Simulation summary

compound; case; functional; remark; core-level C 1s binding energy (from the vacuum level of the adsorbate-free surface, calibrated to one measured line) [eV]
silanol-terminated SiO2 (α-cristobalite, (101) face) with 4.9 single ≡Si–OH sites per nm²; "C atom (in C9H17N2Zr; bonded to H, 2 C and Zr; one of 5 alike) of the adsorbed product of the step O-H* + ZrCp(NMe2)3 → O-Zr(C5H5)(NMe2)2* + HNMe2, 0.61 nm⁻² coverage"; r2SCAN ΔSCF on r2SCAN+rVV10 geometries; "its lab check passed, but had no case like this; the product may have lower forms"; 290.21